Fm-3m CaF2(110) on R-3c AlF3(10-14) by r2SCAN+rVV10 → work of separation 1.35 J/m², shortest distance across 1.77 Å, interface dipole -4.12 eV
TaC(100) (Fm-3m)/Be(0001) (P63/mmc) by r2SCAN+rVV10 → work of separation 1.88 J/m², shortest distance across 1.81 Å, contact potential -1.78 eV